Calculated properties

Cs2Se [P63/mmc] / LAK (remark: doubtful: it includes the strain energy of another functional's geometry) / formation enthalpy: -1.20 eV/atom
NbMoSSe$_{3}$ [P3m1], [1$\bar{1}$00] axis strained uniaxially by +1% / GFN1-xTB (tight binding) / average volume per atom: 18.4 Å³ per atom
RePdAs [P31m] / RPBE / density of states within about 0.2 eV of the Fermi energy: 0.863 states/eV per atom
K2LiSbCl6 [No. 225] / RPBE / average volume per atom: 30.7 Å³ per atom
cadmoselite (CdSe) / HSE06@PBE / calculated bandgap energy: 1.30 eV [expt.: band gap 1.74 eV (300 K)]
Hf$_{3}$Zr$_{2}$C$_{5}$ [C2/m], [001] axis strained uniaxially by -0.8% / PET-OMat-S (machine-learned potential) / strain energy: 0.903 meV atom⁻¹ / uniaxial tensile stress (negative in compression): -2.875 GPa
Sc2GaP3 [P-6m2] / LDA / formation enthalpy: -0.90 eV/atom
Ti$_{3}$Al$_{5}$ [Pmmm], [100] axis strained uniaxially by +1% / EAM (force field) / strain energy: 0.612 meV atom⁻¹ / uniaxial tensile stress (negative in compression): 1.177 GPa